DFT results

r2SCAN+U predicts that Fe<sub>3</sub>NaO<sub>5</sub> [Pnnm] has a bulk modulus B of 133 GPa.